Computed values

| Compound | Symmetry | System | Method | Remark | Result | observed |
|---|---|---|---|---|---|---|
| LiLaPu2N4 | Cmcm, #63 | - | DFT (r2SCAN) | - | average Bader volume per Li atom 2.7 Å³; average Bader volume per La atom 19.7 Å³; average Bader volume per Pu atom 16.7 Å³; average Bader volume per N atom 14.5 Å³ | - |
| Y2MnFeGe2C | Cm, #8 | - | DFT (r2SCAN) | - | Curie–Weiss temperature -802 K | - |
| CaAgGaF6 | P-31c | holes | r²SCAN+SOC | The holes are so heavy that they may hop rather than move in bands, which the calculation assumes | peak relaxation-time-normalized power factor at 300 K 12 ×10¹⁰ W/(m K² s); peak relaxation-time-normalized power factor at 600 K 9.3 ×10¹⁰ W/(m K² s) | - |
| K2AgAuO4 | Amm2, #38 | Au-197 Mossbauer data | DFT (r2SCAN) | - | Mössbauer quadrupole splitting of gold -1.39 mm/s; principal EFG component V_zz at the Au site -11.9 ×10²¹ V/m²; EFG asymmetry (Au) 0.79 | - |
| Sb2TeSe2(0001) [R3m] covered by NaInSe2(01-12) [R-3m] | - | - | r²SCAN+rVV10 | - | interface dipole potential 0.09 eV | - |
| In0.4375Ga0.5625P0.3125Sb0.6875/GaSb heterostructure, (001) orientation, at the in-plane lattice constant of GaSb | - | - | HSE06+SOC | - | conduction band offset ΔE_c (positive if lower in the first layer) 0.236 eV; calculated band gap E_g of the first layer 0.467 eV | - |
| La3Mg3IrIn2 | P-62m, #189 | Ir-193 Mossbauer data | DFT (r2SCAN) | - | Mössbauer quadrupole splitting of iridium -8.04 mm/s; principal EFG component V_zz at the Ir site -52.2 ×10²¹ V/m²; EFG asymmetry (Ir) 0.00 | - |
| ZnIn2Se2S2 | C2, #5 | - | r²SCAN+rVV10 | - | square root of the per-axis mean-square displacement (MSD) of Zn at 0 K 0.050 Å; square root of the per-axis mean-square displacement (MSD) of In at 0 K 0.042 Å; square root of the per-axis mean-square displacement (MSD) of Se at 0 K 0.044 Å; square root of the per-axis mean-square displacement (MSD) of S at 0 K 0.054 Å | - |
| MgSiAs2(001) [I-42d] deposited on AlGaAs2(001) [P-4m2] [zincblende (100)], fit 3 | - | - | r²SCAN+rVV10 with HSE06 band edges | not checked against measurements | valence band offset ΔE_v (positive if lower in the substrate) -0.12 eV; conduction band offset ΔE_c (positive if lower in the substrate) -0.11 eV | - |
| potassium aurate | Cmcm, #63 | Au-197 Mossbauer data | DFT (r2SCAN) | - | Mössbauer quadrupole splitting of gold -1.35 mm/s; principal EFG component V_zz at the Au site -12.1 ×10²¹ V/m²; EFG asymmetry (Au) 0.54 | - |
| SrAuBi | P63/mmc, #194 | - | r²SCAN+rVV10 | - | principal EFG component V_zz at the Au site 29.2 ×10²¹ V/m²; EFG asymmetry (Au) 0.00 | - |
| Zr3CoAu | C2/m | - | DFT (r2SCAN) | - | principal EFG component V_zz at the Au site 4.82 ×10²¹ V/m²; EFG asymmetry (Au) 0.61 | - |
| SrIr4P3 | P4/mmm | 193Ir Mössbauer spectrum | DFT (r2SCAN) | - | Mössbauer quadrupole splitting of iridium -1.20 mm/s; principal EFG component V_zz at the Ir site -7.40 ×10²¹ V/m²; EFG asymmetry (Ir) 0.56 | - |
| Mg8RuIr2 | Immm, #71 | - | DFT (r2SCAN) | - | Ir NQCC (absolute value) 330 MHz; maximum iridium nuclear quadrupole resonance (NQR) frequency 169 MHz | - |
| NiAl(110) [Pm-3m] contact to Bi2In4S9(001) [P21/m] | - | - | r²SCAN+rVV10 with HSE06 band edges | this method failed a lab check: a barrier's change between two metals on one substrate | barrier height Φ_Bn 0.30 eV | - |
| CdZnTe2 | Cm | Mn on Zn's site, site 2a at 0.49 0 0.49, in the growth that favours it most | r²SCAN+rVV10 with HSE06 band edges | - | defect formation energy of the 0 charge state for E_F at the valence band edge 0.03 eV | - |
| NiIrAu | P4/nmm, #129 | - | r²SCAN+SOC | - | Ir orbital magnetic moment (spin quantization axis along c) 0.070 Bohr magnetons; orbital magnetic moment of nickel with spins along the a axis 0.035 Bohr magnetons; orbital magnetic moment of iridium with spins along the a axis 0.048 Bohr magnetons | - |
| Mg3BN3 | P63/mmc | - | r²SCAN+SOC | - | a-axis electrical conductivity per relaxation time σ/τ of the undoped material at 900 K 0.00017 ×10¹⁸ per Ω m s; σ_c/τ (undoped, 900 K) 8.4e-05 ×10¹⁸ per Ω m s | - |
| Eu2IrH5 | I4mm, #107 | - | r²SCAN+U | - | Curie transition temperature 21 K; mean-field transition temperature T_MF 32 K; Curie–Weiss temperature 32 K; spin wave (SW) bandwidth W_SW 5.5 meV; spin wave stiffness D 4.8 meV Å²; A_exch 0.26 pJ/m | Eu2IrH5 (Fm-3m): Curie temperature 20 K |
| Ba6IrSe2Br3 | C2/m, #12 | - | r²SCAN+rVV10 | - | net spin moment 0.0 μB per atom | - |
| MoCo8 | I4/mmm, #139 | - | r²SCAN+SOC | - | Mo orbital magnetic moment (spin quantization axis along c) 0.016 Bohr magnetons; orbital magnetic moment of molybdenum with spins along the a axis 0.025 Bohr magnetons | - |
| CsTlRuBr6 | P312, #149 | - | r²SCAN+rVV10 shifted to the HSE06 gap | - | α_dir(589 nm) 6.0 per μm; maximum theoretical PV efficiency for a 0.5-micrometer-thick absorber (direct absorption only) 18.2 % | - |
| Sr3YFeO6 | R-3c, #167 | - | r²SCAN+U | - | antiferromagnetic transition temperature 4.3 K; mean-field transition temperature T_MF 6.4 K | - |
| MnIn3Br5 | I4/mcm | - | r²SCAN+SOC | - | Mn orbital magnetic moment (spin quantization axis along c) 0.012 Bohr magnetons; orbital magnetic moment of manganese with spins along the a axis 0.015 Bohr magnetons | - |